Formula  Space group  Functional  Band centre from the valence band top (filled shells, Cl 3p) [eV]
CsPH2Cl8  P-1  r2SCAN+rVV10  -1.89